Simulation summary

LAK on r2SCAN geometries predicts that an O atom (bonded to 1 In and 2 Zn at 1.86 to 2.05 Å) in a-InGaZnO4 (low density, 4.75 g/cc) (melt-quench model no. 1, without defects) (remark: such values missed their lab check; a learned potential made the glass) has a quadrupole coupling C_Q of ¹⁷O of 3.92 MHz.
r2SCAN on HSE06 geometries gives the As_Si–O_i complex in α-quartz SiO2 (charge state 0, total spin 1/2, approximate point group C1) a net spin on all the As atoms of -0.02 electrons, a net spin on all the O atoms of 1.02 electrons and a net spin on all the Si atoms of 0.00 electrons.